First-principles data

CaAuCu (Imm2, no. 44)
functional: OFR2
formation energy: -0.47 eV/atom